Calculated properties

Calculations on a surface Si atom (bonded to 3 Si, and to F of the adsorbate; 0.5 Å below the adsorbate-free surface's top heavy atom) beside intact adsorbed SiMe3F on pristine p(2×2)-reconstructed Si(100) with buckled dimers (coverage = 0.85/nm2) with r2SCAN+rVV10 (remark: at best metastable, as a reacted form is lower) yield a shortest Si-Si bond distance of 2.35 Å, an upper end of the Si–Si bond-length range of 2.40 Å and a Si–F(ads) bond length of 1.96 Å.